DFT-PBEsol predicts that Zr5Sn3C(11-20) (P63/mcm, hexagonal) has a work function of 4.41 eV.